We ran r2SCAN+rVV10 on a tetragonal P42/nmc ZrO2 (100) film sandwiched between Ni(001) electrodes under short-circuit conditions (8 cation planes thick, clamped to the polar phase's lattice, pseudocubic indices, fourfold axis in the plane along the polar phase's long axis, fcc Ni strained to fit the film, abrupt single-domain model, planes counted from an interface, mean of both sides) (remark: not checked against measurements) and found that its N(E_F) in cation plane 1 is 0.064 per eV per cation, its N(E_F) in cation plane 2 is 0.0054 per eV per cation, its N(E_F) in cation plane 3 is 0.000575 per eV per cation and its N(E_F) in cation plane 4 is 8.65e-05 per eV per cation.
When Mn dissolved in Nb4N3 in I4/mmm (chemical-potential range limited by precipitation of the pure elements or by vacancies forming spontaneously, without other compounds as competing phases) is calculated with DFT-r2SCAN (remark: this method missed its lab check), the Nb-rich equilibrium activation enthalpy of diffusion via V_Nb, with its most stable site as the zero of energy is 5.03 eV and the activation energy for Nb-vacancy-mediated diffusion at equilibrium under N-rich conditions, referenced to the most stable site is 3.40 eV.
We ran r2SCAN+rVV10 on rescaled r2SCAN geometries on interstitial He in Al in Fm-3m (under 1 bar of He, if no compound forms) (remark: not checked against measurements) and found that its log₁₀ solubility of He (He/host atomic ratio) at 100 °C is -58.0, its log₁₀ solubility of He (He/host atomic ratio) at 400 °C is -34.6 and its log₁₀ solubility of He (He/host atomic ratio) at 800 °C is -23.7.
We ran r2SCAN+rVV10 on Pca2_1 HfO2:Sr with 3.12% Sr on the cation sublattice and 1.56% compensating plus 1.56% uncompensated V_O on the O sublattice (zero stress, single Hf31SrO62 SQS, homogeneous polarization switching via Pbcm, O ions crossing the cation planes) (remark: not checked against measurements) and found that its polarization reversal barrier is 159.5 meV per formula unit, its ΔE(reversed − initial), same dopant site occupancy is 8.5 meV per formula unit and its ½ΔP on switching, c-axis component is 65.8 μC/cm2.